Br substituting for S (site 3 of 8) in NbSn3S8 (P3m1) (1 in 24) was studied in LDA, where its DOS within ~0.4 eV of EF equals 0.293 states/eV per atom. A carbon-on-oxygen substitution (C_O) in romarchite (SnO) (1 out of 16) was studied in LDA (remark: doubtful: the average over energy may be far from the value at the Fermi level itself, and can even change the other way), where its DOS within ~0.4 eV of EF equals 0.118 states/eV per atom. A sodium-on-calcium substitution (Na_Ca) in tetragonal CaRhAl5 (P4/mmm, #123) (1 out of 4) was studied in HSEsol (remark: doubtful), where its DOS within ~0.4 eV of EF equals 0.310 states/eV per atom. A manganese-on-iridium substitution (Mn_Ir) in tetragonal Sr2CaLaIr (P4/mmm, #123) (1 out of 6) was studied in vdW-DF-C09, where its DOS within ~0.4 eV of EF equals 0.813 states/eV per atom, its spin polarization near EF equals -7.06 %, its M_tot per cell equals 2.886 μB and its maximum site-projected spin moment equals 3.424 μB.